Simulation summary

crystal & symmetry & system & method & ionization energy [eV] \\
\hline
(11-20) rhombohedral AlScY$_2$N$_4$ surface & R3m, #160 & slab thickness = 8.2 Å & hybrid DFT (HSE06) & 3.57 \\
SrCu2O3 & Cmmm & (100) surface, 7.8 Å film & DFT (r2SCAN) & 4.31 \\
anti-CdCl2-type Cs2O & R-3m & (11-20) surface, 18.6 Å film & HSE06@PBE & 3.27 \\
In2GaSb3 & Imm2 & (010) surface, 6.9 Å film & hybrid DFT (HSE06) & 4.86 \\